[TASK] O at an interstitial site near the interface between (11-20)-oriented 4H-SiC and its SiO2 overlayer, 1.7 Å into the amorphous SiO2 from interface 1, bonded to 1 O + 1 Si at charge 0, bonded to 2 Si at charge -2 (remark: one site in one model; one charge is only metastable; its rebonding leaves an atom further out short of a bond; its depth differs with its charge; the same calculation in HSE06 missed its lab check): 0/-1 trap level above the valence band edge of 4H-SiC = -0.34 eV